formula	space group	theory	N(EF) [per eV per atom]
Sc3IrGa3Si2	P-62m	r²SCAN	0.24
Li3Ag2NpS6	#12	r²SCAN	0.24
Y6RhP2S3	#12	r²SCAN	0.44
BaNi10P6	#64	r²SCAN	0.51
La3AuAl3Ge2	#189	r²SCAN	0.48
Mg2TlIn	R-3m	r²SCAN	0.34
Ca2Mn2O5	Ima2	r2SCAN+U	0.23
Ti3CrB4	#47	r²SCAN	0.31
Sr2ZnAl2	Immm	r²SCAN	0.46
LaPd2Au4	#139	r²SCAN	0.36
Tl2RhF8	C2/m	r²SCAN	0.22
Y2IrSn2	#12	r²SCAN	0.44